Computed values

r2SCAN gives KAsF6 [R-3] a u_rms of K along c at 298 K of 0.150 angstrom, an rms displacement of K perpendicular to c at 298 K of 0.168 angstrom, a u_rms of As along c at 298 K of 0.130 angstrom, an rms displacement of As perpendicular to c at 298 K of 0.121 angstrom, a u_rms of F along c at 298 K of 0.179 angstrom and an rms displacement of F perpendicular to c at 298 K of 0.162 angstrom.
r2SCAN gives ErCu3O2(SeO3)2Cl [Pmmn] an rms vibrational amplitude of Er in the a direction at 298 K of 0.076 angstrom, an rms vibrational amplitude of Er in the b direction at 298 K of 0.075 angstrom, a u_rms of Er along c at 298 K of 0.078 angstrom, an rms vibrational amplitude of Cu in the a direction at 298 K of 0.112 angstrom, an rms vibrational amplitude of Cu in the b direction at 298 K of 0.106 angstrom and a u_rms of Cu along c at 298 K of 0.087 angstrom.
r2SCAN predicts that Rb2BaPt2(CN)8 [P4/mmm] (remark: without LO-TO splitting) has a maximum zone-center phonon frequency (no LO-TO splitting) of 2230 1/cm.
HSE06 + SOC predicts that electrons in TlAlCl4 [Pnma] has a thermoelectric power (TEP) at 600 K with doping of 1e+18 per cubic centimetre of -731 μV K⁻¹, a thermoelectric power (TEP) at 600 K with doping of 1e+19 per cubic centimetre of -532 μV K⁻¹, a thermoelectric power (TEP) at 600 K with doping of 1e+20 per cubic centimetre of -334 μV K⁻¹ and a thermoelectric power (TEP) at 600 K with doping of 1e+21 per cubic centimetre of -130 μV K⁻¹.
r²SCAN+rVV10 predicts that Ba3Sc2S6 [I4/mmm] has an energy above hull (E_hull) of 55 meV/atom, an atomisation energy per atom of 5.41 eV per atom and a density ρ of 3.83 g cm⁻³.
r2SCAN predicts that LiSi2B [P4_2/nmc] (at T = 300 K) has a phonon thermal conductivity of 14 W/m·K, a lattice thermal conductivity without isotope scattering of 14 W/m·K, a lattice thermal conductivity at a grain size of 100 nm of 8.4 W/m·K, a lattice contribution to the thermal diffusivity of 5.8 mm²/s, an isochoric heat capacity Cv of 2.38 MJ/(m³ K) and an anharmonic phonon line width in % of frequency (heat-capacity-weighted average) of 0.92.
r²SCAN+U predicts that kagome-staircase Ni3V2O8 (at T = 300 K) has an ω at 50% κ_ph accumulation of 74 1/cm and an ω at 90% κ_ph accumulation of 148 1/cm.
HSE06 + SOC gives p-type transport in Ba3P4O13 [P-1] (remark: The holes are so heavy that they may hop rather than move in bands, which the calculation assumes) a thermoelectric power (TEP) at 900 K with doping of 1e+18 per cubic centimetre of 811 μV K⁻¹, a thermoelectric power (TEP) at 900 K with doping of 1e+19 per cubic centimetre of 613 μV K⁻¹, a thermoelectric power (TEP) at 900 K with doping of 1e+20 per cubic centimetre of 414 μV K⁻¹ and a thermoelectric power (TEP) at 900 K with doping of 1e+21 per cubic centimetre of 218 μV K⁻¹.
r2SCAN predicts that Sr2NdSbO6 [P21/c] (at 600 K) has an a-axis lattice thermal conductivity of a single 100 nm grain of 1.4 W/m·K, a b-axis κ_ph within one 100 nm crystallite of 1.4 W/m·K and a single-grain lattice thermal conductivity κ_l (c axis, 100 nm grain) of 1.4 W/m·K.
r2SCAN gives PtScTaO6 [P42nm] a mean longitudinal optical phonon energy of 73 meV.
r²SCAN+U predicts that BiMnO3 [Pnma] has a frequency of the highest phonon mode of 596 1/cm, a highest LO phonon frequency at Γ of 596 1/cm, an arithmetic mean of the phonon frequencies of 283 1/cm, a Debye temperature from the mean phonon frequency of 543 K, a width of the largest phonon bandgap of 0 1/cm and a zero-point vibrational energy of 52.7 meV/atom.
r2SCAN gives Zr2RuPdSb2 [I-42d] a u_rms of Sb along c at 298 K of 0.066 angstrom and an rms displacement of Sb perpendicular to c at 298 K of 0.066 angstrom.